DFT results

Within DFT-r2SCAN, HfCrAuSi2 [I-4m2] is found to have a mean atomic volume of 16.1 A^3/atom.
Within DFT-r2SCAN, the (100) surface plane of CrAsTe [Pca2_1] (9.4-Å-thick slab) is found to have a VBM depth below vacuum of 5.04 eV.
SrCu2O4 [I41/a] was studied in DFT-HSE06, where its calculated largest gap near E_F equals 2.338 eV and its calculated E_LUMO − E_HOMO equals 2.338 eV.
Substitutional lanthanum on the calcium site (La_Ca) in CaSc2In3 [P4/mmm] (1 out of 4) was studied in DFT-r2SCAN, where its substitution energy E_sub equals -0.22 eV.
Within PET-MAD-S 1.6 (machine-learned potential), Cu2CdSiSe2Te2 [P1] is found to have a mean atomic volume of 25.1 A^3/atom.
Substitutional chromium on the tantalum site (Cr_Ta) in Ta2N [P-31m] (1 out of 18) was studied in DFT-r2SCAN, where its unit-cell parameter a equals 5.270 angstrom, its unit cell dimension c equals 4.918 angstrom, its ⟨d_NN⟩ (dopant site, 3-fold coordination) equals 2.089 angstrom and its atomic volume change ΔΩ/Ω_0 equals -0.972 %.
Zr3Fe2Rh [P4/mmm] was studied in SevenNet-l3i5 (machine-learned potential), where its mean atomic volume equals 16.6 A^3/atom.
ZrNi6Sb [P4/mmm] was studied in DFT-r2SCAN, where its mean atomic volume equals 12.7 A^3/atom.
Within DFT-PBEsol, neutral boron at an interstitial site (B_i) in ScRh3C [Pm-3m] (35-atom supercell, referenced to the pure elements) is found to have a formation energy E_f of 1.82 eV.
Pb substituting for Pd in δ-Pd2Al3 [P-3m1] (8.33% Pb) was studied in DFT-PBEsol, where its electronic density of states near the Fermi level (within about 0.4 eV) equals 0.213 states/eV per atom.
Substitutional bromine on the oxygen site (Br_O) (site 3 of 4) in CaAl2O4 [P2_1/m] (1 out of 16) was studied in DFT-HSE06, where its substitution energy E_sub equals 7.71 eV.
Within DFT-HSE06, the (110) surface of IrNi3CuAl5 [P4mm] (6.2 Å film) is found to have a calculated bandgap energy of 0.00 eV.
Within rev-vdW-DF2, the (0001) surface plane of La2Pd6P [R-3m] (11.3-Å-thick slab) (remark: doubtful: it includes the strain energy of another functional's geometry) is found to have a surface energy γ of 1.17 J m⁻².
Within optB88-vdW, a neutral aluminum self-interstitial (Al_i) in RhCo2Al4 [R-3m] (28-atom supercell, referenced to the pure elements) (remark: doubtful: it includes the strain energy of another functional's geometry) is found to have a formation energy E_f of -0.23 eV.
Fr2KAlCl6 [Fm-3m] was studied in DFT-PBEsol, where its ΔH_f equals -1.88 eV atom⁻¹.
Mg2CdSe3 [Cc] was studied in DFT-HSE06, where its mean atomic volume equals 27.2 A^3/atom.